Crystal & Space group & System & Theory & Computed bandgap [eV] \\
\hline
IrPt$_3$Ge$_4$ & Pm, #6 & on the lattice of IrPt3Si4 & MS2 & 0.0 \\